Calculated properties

We ran ωB97M-V/SMD//B3LYP-D4 on the oxidation of the Si–Ge bond in SiGe (modeled by the cluster SiH2(GeH3)-GeH3) by H2O2 combined with NH3 in aqueous solution (3 further explicit waters, etchant at 1 mol/L, its parts already together, multistep oxidation) (remark: this method missed its lab check; ωB97M-V's barriers for Ge and SiGe are far above those from measured etch rates) and found that its Gibbs free energy of activation ΔG‡ at 25 °C for the greatest climb from the reactants or any previously reached minimum is 90.7 kJ/mol and its log10 of the per-bond transition state theory rate in s⁻¹ at 25 °C with 1 M preformed etchant complex is -3.1.
When the aqueous cleavage of the Si-Si bond of SiH2(OH)-SiH3 (a cluster model of silicon) by OH⁻ (3 further explicit waters, etchant at 1 mol/L, associative path) is calculated with ωB97M-V/C-PCM//B3LYP-D4 (remark: this method missed its lab check), the Gibbs free energy of activation ΔG‡ at 25 °C for the greatest climb from the reactants or any previously reached minimum is 47.8 kJ/mol and the log10 of the per-bond transition state theory rate in s⁻¹ at 25 °C in 1 M etchant is 4.4.